Crystal  Case  Method  Remark  Harmonic vibrational wavenumber ν̃ [cm-1]  Harmonic wavenumber ν̃ of the deuterated analogue (D instead of H) [cm-1]
α-cristobalite SiO₂(101) with a single-silanol density of 4.9 nm⁻²  band of the Si-O stretch of O bonded to Hf and Si (one mode per cell) at the reacting site after the step Hf-O-H* + GaMe3 → Hf-O-GaMe2* + CH4 (earlier: HfCl4 binds at O-H and loses Cl as HCl, then H2O replaces the grafted group's Cl with OH, releasing HCl (three times)), computational cell 1.6 nm² in area  r²SCAN+rVV10  such values missed their lab check in r2SCAN+rVV10; the product may have lower forms  1036  1035